First-principles data

TPSSh predicts that Se substituting for Cl in LiBaInCl6 (space group P312) (16.7% Se) has a calculated HOMO-LUMO gap of 1.797 eV, a M_tot per cell of 1 Bohr magnetons and a maximum site-projected spin moment of 0.512 Bohr magnetons. TM gives the (001) UAsS surface (space group P4/nmm, No. 129) (7.9 Å film) an electron work function of 3.64 eV. HSE06 gives the (010) V9Cu surface (space group Cmmm, No. 65) (4.0 Å film) a DOS within ~0.2 eV of E_F of 0.983 states/eV per atom. HSE06 gives the (001) MgZrSb surface (space group I4/mmm, No. 139) (7.4 Å film) an electron work function of 3.42 eV. HSE06 gives Zr5TiPt4Ni2 (space group Pm, No. 6) a DOS within ~0.4 eV of E_F of 0.558 states/eV per atom. r2SCAN+SOC predicts that SrPt4Ga2Al (space group R-3m) has a DOS within ~0.4 eV of E_F of 0.356 states/eV per atom. As measured, TiB (Pnma) has a formation enthalpy of -167.2 kJ/mol, or -0.8665 eV/atom (SHS calorimetry). MACE-MPA-0 (machine-learned potential) predicts that TiB (space group Pnma) has a formation energy per atom of -0.85 eV per atom. r2SCAN gives RbNaCuP (space group P21/m) a bulk modulus B of 19 GPa. r2SCAN gives PtPdGe (space group P4/nmm, No. 129) a V/N of 15.5 A^3/atom. PET-OMat-S (machine-learned potential) gives a neutral vacant Si site (VSi) (site 2 of 3) in Sr2Pt3AuSi4 (space group P-4m2, No. 115) (40-atom cell, from the pure elements) a defect formation enthalpy ΔH_f of 1.21 eV. HSE06 gives BaTa2Se3S3 (space group Cm, No. 8) (remark: doubtful) a harmonic mean of the directional hole effective masses of 0.825 m₀. PBEsol predicts that Ba4TeI4 (space group C2/m, No. 12) has a bulk modulus B of 15 GPa. r2SCAN gives Ca incorporated on the Mg sublattice (CaMg) in Mg3Ir2CuIn3 (space group P-62m, No. 189) (1 in 9) a lattice parameter a of 7.646 Å, a lattice constant c of 3.205 Å, an average nearest-neighbor distance at the 13-coordinate dopant site of 3.083 Å and a relative variation of the volume per atom of 2.174 %. HSE12s gives the (100) surface of MgZrRh (space group P4/nmm) (9.7 Å film) (remark: doubtful: it includes the strain energy of another functional's geometry) a surface energy per unit area of 1.80 J/m^2. HSE06 predicts that NpBr3 (space group P63/m) has a maximum site-projected spin moment of 3.815 Bohr magnetons. HSE06 predicts that Rb5KAsBi (space group P3m1, No. 156) has a mass per unit volume of 3.306 g/cm^3, an average nearest-neighbor distance ⟨d_NN⟩ of 3.586 Å, a lattice parameter a of 6.292 Å, a lattice constant c of 10.99 Å, an average distance between K and its 3 nearest neighbours of 3.742 Å and an average distance between Rb and its 3 nearest neighbours of 3.745 Å. BEEF-vdW predicts that Ru4Al3B2 (space group P4/mmm) has a DOS within ~0.4 eV of E_F of 0.282 states/eV per atom. HSE06+D3 predicts that a sheet of γ-InSe (space group R3m) (2 layers) has an E_vac − E_VBM of 6.14 eV. r2SCAN+SOC gives the (10-10) surface of KTl (space group P63/mmc) (13.9 Å film) an electron work function of 2.37 eV. r2SCAN gives the (001) surface of IrCo (space group Pnma) (10.3 Å film) a net magnetization of 1.26 μ_B/atom. HSE06 gives Cl substituting for P in Cr6AlP (space group Pm-3) (1 in 4) a ΔE_sub of 5.61 eV. HISS gives Ag2TlAsS4 (space group I222, No. 23) a calculated band gap E_g of 2.10 eV. LDA predicts that Sr2Zn3InGe4 (space group P-4m2, No. 115) has a bulk modulus B of 67 GPa. rMS-RPBEl predicts that the (110) PtAu4Ag surface (space group Cmc2_1, No. 36) (8.4 Å film) has an electron work function of 4.91 eV. optB88-vdW gives Nb2MoSe4Te2 (space group P3m1, No. 156) a DOS within ~0.4 eV of E_F of 0.695 states/eV per atom. PBEsol predicts that Li incorporated on the Pd sublattice (LiPd) (12-fold site) in Pd5InGe (space group P4/mmm, No. 123) (1 in 20) has a ΔE_sub of -0.46 eV. r2SCAN+D3(BJ) predicts that Te incorporated on the Se sublattice (TeSe) (site 2 of 3) in In2SeS (space group P3m1, No. 156) (1 in 9) has a ΔE_sub of 0.60 eV. HSE06 gives InGa3P3As (space group Pm) a Debye temperature Θ_D from the average sound velocity of 377.6 K. r2SCAN gives the (100) W2IrRh surface (space group I4/mmm, No. 139) (3.9 Å film) a DOS within ~0.2 eV of E_F of 0.839 states/eV per atom. HSE06 predicts that the (001) MoSn2O6 surface (space group P4_2/mnm, No. 136) (19.4 Å film) (remark: doubtful) has an EA of 4.00 eV. HSE06 predicts that the (110) MgZrZn2 surface (space group Fm-3m, No. 225) (6.9 Å film) has a calculated band gap E_g of 0.00 eV. PBEsol predicts that a neutral vacant Ga site (VGa) in Ga2Al2P3As (space group C2, No. 5) (32-atom cell) has a mean radial shift ⟨Δr⟩ of the defect's first neighbours (negative if inward) of -0.120 Å and a greatest distance moved by any host atom of 0.279 Å.